At the r2SCAN level, ScAuSi (P-62m) shows an interband ε2 (0.5 eV) of 27, an interband ε2 (0.75 eV) of 23, an interband ε2 (1 eV) of 32, an interband ε2 (1.25 eV) of 29, an interband ε2 (1.5 eV) of 22 and an interband ε2 (2 eV) of 18.

According to r2SCAN, SrCu2Sb2 (P4/nmm) has an absorption of a small sphere in water (400 to 700 nm) of 12 μm²/μm³ and an absorption of a small sphere in water (700 to 1350 nm) of 9.9 μm²/μm³.

At the r2SCAN level, BaAgScF6 (P-31c) shows a field gradient Vzz (Sc) of 0.27 ×10²¹ V/m², a field gradient's asymmetry (Sc) of 0.00, a quadrupole coupling size (Sc) of 1.45 MHz, a highest NQR line (Sc) of 0.311 MHz, a field gradient Vzz (F) of -2.83 ×10²¹ V/m² and a field gradient's asymmetry (F) of 0.26.

At the r2SCAN level, DyRe2 (P63/mmc) shows a volume of 18.5 Å³ per atom.